With rev-vdW-DF2, we obtain for the band of the Mo-N stretch of NH bonded to Mo and Si (mixed with the Si-N stretch of NH bonded to Mo and Si; one mode per cell) at the reacting site after the step N-H* + MoO2Cl2 → N-MoO2Cl* + HCl on Si(100)-(2×1) with coadsorbed NH2 and H (one pair per dimer, all NH2 along one edge of the dimer row) (1.2 nm² cell) (remark: not checked against measurements; the product may have lower forms) an absolute IR intensity A per cell (E-field perpendicular to the surface) of 61 km/mol.
With rev-vdW-DF2, we obtain for the band of the O-H stretch of OH bonded to Si (2 modes per cell) at the reacting site after the step O-H* + O-HfCl3* → (O)2HfCl2* + HCl (earlier: HfCl4 binds at O-H and loses Cl as HCl) on OH-terminated amorphous SiO2 (4.1 OH nm⁻²) (1.5 nm² cell) (remark: not checked against measurements; one small patch, and a learned potential made the glass; the product may have lower forms) an absolute IR intensity A per cell (E-field perpendicular to the surface) of 29 km/mol.
Calculations on the band of the rock of NH2 bonded to Si (the lower in wavenumber of 2 such; 2 modes per cell) at the reacting site after the step N-H* + MoCl5 → N-MoCl4* + HCl on (0001) face of beta-Si3N4 carrying 6.0 NH2 sites and 6.0 NH sites per nm² (1.5 nm² cell) with rev-vdW-DF2 (remark: not checked against measurements; the product may have lower forms; less sure, as it couples to atoms that were held) yield an absolute IR intensity A per cell (E-field perpendicular to the surface) of 0.4 km/mol.